We ran MACE-MPA-0 (machine-learned potential) on the (010) surface plane of Fe-Co-Ni compound Fe<sub>3</sub>Co<sub>2</sub>Ni (Cmmm, no. 65) (5.8-Å-thick slab) and found that its surface energy per unit area is 2.3 J/m^2. We ran AM05 on the (001) surface plane of K<sub>2</sub>SnTe<sub>3</sub> (potassium tin telluride) (Cmce, no. 64) (13.3-Å-thick slab) (remark: doubtful: it includes the strain energy of another functional's geometry) and found that its surface energy per unit area is 0.2 J/m^2. We ran PBE on the (0001) surface of Zr3CN (R-3) (15.8 Å film) (remark: doubtful: it includes the strain energy of another functional's geometry) and found that its surface energy per unit area is 2.9 J/m^2. We ran PBEsol on the (010) surface plane of HfTaSi (hafnium tantalum silicide) (Ima2, no. 46) (6.3-Å-thick slab) and found that its surface energy per unit area is 3.2 J/m^2. When the (100) ordered Zr<sub>0.25</sub>Ti<sub>0.75</sub>O<sub>2</sub> surface (Cmmm, no. 65) (9.7-Å-thick slab) is calculated with rigid-ion Morse (force field), the surface energy per unit area is 1.8 J/m^2. When the (100) Si<sub>2</sub>CGe surface (P-4m2, no. 115) (8.7-Å-thick slab) is calculated with PET-MAD-S 1.6 (machine-learned potential), the surface energy per unit area is 1.1 J/m^2. We ran r²SCAN+D3(BJ) on the (11-20) ferroelectric LiTaO<sub>3</sub> surface (5.1-Å-thick slab) and found that its surface energy per unit area is 1.4 J/m^2. We ran PBE on the (110) rocksalt LuSe surface (Fm-3m, no. 225) (8.0-Å-thick slab) and found that its surface energy per unit area is 0.8 J/m^2. When the (010) surface plane of YIn<sub>2</sub>N<sub>3</sub> (yttrium indium nitride) (Immm, no. 71) (9.6-Å-thick slab) is calculated with PET-OMAD-S+D3(BJ) (machine-learned potential), the surface energy per unit area is 1.4 J/m^2. When the (010) Ga<sub>2</sub>AlP<sub>2</sub>As surface (Imm2, no. 44) (7.8-Å-thick slab) is calculated with r2SCAN (remark: doubtful: it includes the strain energy of another functional's geometry), the surface energy per unit area is 0.9 J/m^2. When the (110) surface plane of NaAgO (sodium silver oxide) (F-43m, no. 216) (8.1-Å-thick slab) is calculated with RPBE (remark: doubtful: it includes the strain energy of another functional's geometry), the surface energy per unit area is 0.2 J/m^2. We ran LDA on the (010) surface plane of W-Mo compound WMo<sub>2</sub> (Cmmm, no. 65) (6.6-Å-thick slab) and found that its surface energy per unit area is 3.5 J/m^2. Experimentally, Si3N4 (phase not stated) has a mean surface energy of 1.8 J/m² (clean powder). When the (0001) beta-Si<sub>3</sub>N<sub>4</sub> surface (4.4-Å-thick slab) is calculated with r2SCAN (remark: doubtful: it includes the strain energy of another functional's geometry), the surface energy per unit area is 3.2 J/m^2. We ran r2SCAN on the (11-20) surface of Al2NP (P3m1) (5.2 Å film) and found that its surface energy per unit area is 0.8 J/m^2. We ran PBE on the (110) surface plane of Sc<sub>2</sub>InN<sub>3</sub> (scandium indium nitride) (I4/mmm, no. 139) (4.6-Å-thick slab) and found that its surface energy per unit area is 0.9 J/m^2. We ran PBEsol on the (11-20) surface of Nb2CN (P-3m1) (10.5 Å film) and found that its surface energy per unit area is 3.3 J/m^2.